Simulation summary

rev-vdW-DF2//r2SCAN+rVV10 predicts that the reaction HBpin → B(pin)* + H* (HBpin = pinacolborane) on bare Ru(0001) (1.01 nm² cell) (remark: r2SCAN+rVV10 missed its lab check on barriers; a higher saddle may lie on the way) has an ETS − E(separated reactants) of -1.52 eV and a largest Ea from a path minimum of 0.03 eV.
r2SCAN with HSE06 band edges predicts that Br on O's site in wurtzite ZnO (P63mc) (in the growth that favours it most, with chemical potentials relative to the elements of -1.57 eV for Br and -3.28 eV for O) (remark: not converged with the cell's size; not checked against measurements) has a formation energy at the VBM for charge state +1 of -1.26 eV and a defect formation enthalpy with the Fermi energy at midgap of 0.01 eV.
RPBE + transition-state theory with r2SCAN vibrations predicts that the Si adatom on Ca/Si-terminated CrB-type CaSi(001) (ideal cut) (remark: the same calculation in r2SCAN missed its lab check on pure metals' adatoms; this ideal face wouldn't be stable in equilibrium) has a log10 D of the defect itself, not weighted by its concentration, in cm²/s at 300 °C along [100] of -13.5.
LAK ΔSCF on r2SCAN geometries predicts that an In atom (with a share of the trapped electrons; neighbours O at 2.12, 2.17 and 2.63 Å; nearest metal Zn at 2.73 Å; 2.98 Å from the defect) at interstitial H (charge -1; as a hydroxyl; nearest metals In at 2.5 Å, Zn at 2.5 Å, In at 2.8 Å, Ga at 2.9 Å and In at 3.0 Å) in InGaZnO4 in a low-density amorphous state at 4.75 g/cm³ (remark: not checked against measurements; a learned potential made the glass; metals trap two of the electrons, and in HSE06 such forms are almost never as stable as charge +1; without the cell's charged background, about 0.2 eV higher per unit of positive charge) has an In 3d XPS binding energy shift vs. the mean over In atoms in the defect-free film of -0.17 eV.
B2GP-PLYP-D3(BJ)//ωB97X-D3(BJ) predicts that the unimolecular decomposition of CoClBr2(g) to CoBr2(g) and Cl(g) (remark: not checked against measurements) has a bond dissociation energy (BDE) at 0 K of 1.78 eV.
harmonic transition-state theory on r2SCAN+rVV10//rev-vdW-DF2 predicts that the ligand-elimination step Ir(CH2CHCHCH2)* + O* → Ir* + CH2CHCHCH2O* on Ir(211) (remark: the same calculation in rev-vdW-DF2 missed its lab check on barriers; the saddle is only one stage's, and another may be higher; a much lower path may exist; DFT didn't follow the whole path) has a log10 of the forward rate constant in s⁻¹ at 200 °C, per site at unit coverages of -19.5, a log10 of the forward rate constant in s⁻¹ at 300 °C, per site at unit coverages of -13.9, a log10 of the forward rate constant in s⁻¹ at 400 °C, per site at unit coverages of -10.0 and a log10 of the reverse rate coefficient in s⁻¹ per surface site at 300 °C, for unit coverages of the reacting species of -5.7.
scalar-relativistic r2SCAN gives a free pair of neutral zirconium and tantalum atoms (energies in the center-of-mass system, collision at zero impact parameter, lowest state found) (remark: not checked against measurements) an apsis of the collision at 300 eV of 0.934 Å, an apsis of the collision at 1000 eV of 0.699 Å and an apsis of the collision at 3000 eV of 0.516 Å.
r2SCAN+rVV10 predicts that an F atom (bonded to Mo, and to Mo of the surface; F-Mo 2.14 Å, F-surface Mo 2.03 Å; one of 2 alike) of intact adsorbed MoF6 on clean (110) surface of molybdenum (surface coverage 0.89 nm⁻²) (remark: at best metastable, as a reacted form is lower) has a height relative to the topmost heavy atom of the surface before adsorption of 2.1 Å.
PBEsol + Landauer transport predicts that the Σ3 (22-1)/(001)[1-10] asymmetric tilt grain boundary in fcc Cu (remark: the same calculation in r2SCAN missed its lab check) has a resistance-area product of 0.126 fΩ m², an average electron reflection coefficient, incident from the (22-1) grain of 13.5 %, an average electron reflection coefficient, incident from the (001) grain of 11.2 % and a conductance per area from the Landauer formula of 0.9859 ×10¹⁵ S/m².
HSE06 on r2SCAN geometries predicts that a Ga atom (bonded to 5 O at 1.90 to 1.97 Å) in amorphous In-Ga-Zn oxide (In:Ga:Zn = 10:1:1) (defect-free, quenched sample 3) (remark: such values missed their lab check; a learned potential made the glass) has a ⁷¹Ga quadrupole coupling constant (C_Q) of 15.2 MHz.
DFT-PBEsol gives a substitutional Mg dopant in fcc aluminum (remark: this method missed its lab check) a ΔE^f (hydrostatic, ΔV/V0 = -1.5%) of 38 meV, a ΔE^f (hydrostatic, ΔV/V0 = +1.5%) of -38 meV, a strain-induced change in formation energy, (111) biaxial strain of -2% of 70 meV, a strain-induced change in formation energy, (111) biaxial strain of +2% of -45 meV, a formation energy change ΔE_form (uniaxial stress ∥ [100], -1% strain) of 10 meV and a formation energy change ΔE_form (uniaxial stress ∥ [100], +1% strain) of -5 meV.
DFT-HSE06 predicts that a Li interstitial defect in polar orthorhombic zirconium dioxide (remark: the carriers may be the host's own; a lower state may be missing; this method missed its lab check on levels) has a 0–0 transition energy for hole capture starting from charge state 0 of 4.98 eV, a Franck–Condon relaxation energy on hole trapping by the 0 charge state of 1.07 eV, a ⟨ħω⟩ (h⁺ capture, initial q = 0) of 63 meV, a HR factor S, lower limit (h⁺ capture, charge state 0) of 17.0, a classical barrier ΔEb for non-radiative hole capture in the 0 charge state of 3.56 eV and an emission maximum assuming radiative hole capture by a center of charge 0 of 3.91 eV.